{"compound": "orthorhombic Ca5LaPd6", "space_group": "Cmmm", "system": "(010)-oriented surface, sites: 2", "method": "the study of adsorption in the RPA (on RPBE's orbitals and structures)", "energy of H on one atom less that at its best other site, in the RPA [eV]": 0.07}
{"compound": "tetragonal TaPd4Au4", "space_group": "I4/mmm", "system": "(110)-oriented surface", "method": "the study of adsorption in the RPA (on RPBE's orbitals and structures)", "energy of H on one atom less that at its best other site, in the RPA [eV]": 0.62}